Q: What does HSE give for Cu1 Pt1 Zr4 in I422, tetragonal (remark: doubtful: it includes the strain energy of another functional's geometry)?
A: The formation energy from the elements is -0.45 eV atom⁻¹.

Task: estimate the SevenNet-l3i5 (machine-learned potential) result for Cl6 Sn1 Zn1 in R-3, rhombohedral.
Answer: formation energy from the elements -0.93 eV atom⁻¹